DFT results

Within r2SCAN, interstitial O₂ in low-density a-InGaZnO₄ (5.24 g/cm³) (charge -2, as a peroxide ion, with O bonded to In at 2.24 Å, In at 2.38 Å, In at 2.57 Å, and O bonded to Ga at 1.91 Å, Zn at 1.98 Å) (remark: a learned potential made the glass) is found to have a bond distance R_O–O of 1.475 angstrom, a harmonic frequency of the defect's highest localized mode with the host clamped of 886 cm⁻¹ and a mean Bader charge on those oxygen atoms of -0.71 e.